First-principles data

* Br2 H1 La1 (R3m), on the lattice of LaHCl2: optB88-vdW lowest optical-branch frequency at the BZ center (negative for an imaginary mode) 120.7 cm^-1
* WCu2 (I4/mmm), on the lattice of TaCu2: PET-OMat-S (machine-learned potential) lowest optical-branch frequency at the BZ center (negative for an imaginary mode) 123.5 cm^-1
* Fe2PtPd (Cmmm): PBEsol lowest optical-branch frequency at the BZ center (negative for an imaginary mode) 83.71 cm^-1
* cubic LiK2AlCl6 (Fm-3m, no. 225): SevenNet-0 (machine-learned potential) lowest optical-branch frequency at the BZ center (negative for an imaginary mode) 32.99 cm^-1
* NbPdSi (P63/mmc): SevenNet-0 (machine-learned potential) lowest optical-branch frequency at the BZ center (negative for an imaginary mode) 33.45 cm^-1
* Hg3 Se2 Te1 (Pmm2): PET-OMat-S (machine-learned potential) lowest optical-branch frequency at the BZ center (negative for an imaginary mode) 17.46 cm^-1
* As1 Mg2 P7 (P1): PET-OMAD-S (machine-learned potential) lowest optical-branch frequency at the BZ center (negative for an imaginary mode) 97.71 cm^-1
* titanium selenide Ti<sub>3</sub>Se (Cmcm): r2SCAN lowest optical-branch frequency at the BZ center (negative for an imaginary mode) 102.9 cm^-1
* magnesium zirconium oxide Mg<sub>6</sub>ZrO<sub>8</sub> (Fm-3m): PBEsol lowest optical-branch frequency at the BZ center (negative for an imaginary mode) 158.8 cm^-1, mean clamped-ion dielectric constant 3.395, average lattice thermal conductivity at 300 K 8.514 W/mK, average κ<sub>L</sub> at 300 K (isotopically pure) 8.626 W/mK, n<sub>avg</sub> (long-wavelength limit, mean over directions) 1.843, refractive index difference n<sub>e</sub> − n<sub>o</sub> 0.000
* B2 In2 P3 Sb1 (R3m): r2SCAN lowest optical-branch frequency at the BZ center (negative for an imaginary mode) 44.66 cm^-1
* B2NP (P-4m2), at 2 GPa: r2SCAN lowest optical-branch frequency at the BZ center (negative for an imaginary mode) 428.1 cm^-1
* magnesium cadmium mercury telluride Mg<sub>2</sub>Cd<sub>2</sub>HgTe<sub>5</sub> (R3m), -2.4% biaxial strain in the (0001) plane: HSE06 lowest optical-branch frequency at the BZ center (negative for an imaginary mode) 19.04 cm^-1
* La-Rh-In compound LaRhIn<sub>2</sub> (Cmcm): PBEsol lowest optical-branch frequency at the BZ center (negative for an imaginary mode) 71.97 cm^-1
* SrHfO3 (Cmcm), +3% biaxial strain in the (010) plane, other dimensions held: PBEsol lowest optical-branch frequency at the BZ center (negative for an imaginary mode) -80.09 cm^-1, mean clamped-ion dielectric constant 4.470, n<sub>avg</sub> (long-wavelength limit, mean over directions) 2.114
* Ge2 Mo1 Nb1 Si2 (Amm2): HSE06 lowest optical-branch frequency at the BZ center (negative for an imaginary mode) 150.1 cm^-1
* lithium tin iodide LiSn<sub>2</sub>I<sub>5</sub> (C2): r2SCAN lowest optical-branch frequency at the BZ center (negative for an imaginary mode) 29.55 cm^-1
* MgHg3Se3Te (P3m1): PBEsol lowest optical-branch frequency at the BZ center (negative for an imaginary mode) 18.01 cm^-1
* Ti-Nb-Ni compound Ti<sub>3</sub>NbNi<sub>2</sub> (P4/mmm): PBEsol lowest optical-branch frequency at the BZ center (negative for an imaginary mode) 96.27 cm^-1
* tetradymite-type Bi<sub>2</sub>Te<sub>2</sub>Se (R-3m), -1.5% uniaxial strain along [1-100]: PET-OMat-S+D3(BJ) (machine-learned potential) lowest optical-branch frequency at the BZ center (negative for an imaginary mode) 38.49 cm^-1
* Mg-Pd-Ga compound MgPd<sub>2</sub>Ga (P4/mmm): vdW-DF-cx lowest optical-branch frequency at the BZ center (negative for an imaginary mode) 111.2 cm^-1
* barium lanthanum niobium oxide Ba<sub>2</sub>LaNbO<sub>6</sub> (C2/m), +2% uniaxial strain along [010]: r2SCAN+D3(BJ) lowest optical-branch frequency at the BZ center (negative for an imaginary mode) 42.34 cm^-1, mean clamped-ion dielectric constant 4.486, n<sub>avg</sub> (long-wavelength limit, mean over directions) 2.118
* Ta-Ru-Al compound TaRu<sub>3</sub>Al<sub>2</sub> (P4/mmm): r2SCAN lowest optical-branch frequency at the BZ center (negative for an imaginary mode) 95.31 cm^-1
* Li4Sn2Se3STe2 (P1): r2SCAN lowest optical-branch frequency at the BZ center (negative for an imaginary mode) 38.53 cm^-1, mean clamped-ion dielectric constant 5.537, n<sub>avg</sub> (long-wavelength limit, mean over directions) 2.353
* Mg-Ti-Cu-Zn compound MgTiCuZn (F-43m), at 10 GPa: PET-OMat-S (machine-learned potential) lowest optical-branch frequency at the BZ center (negative for an imaginary mode) 148.3 cm^-1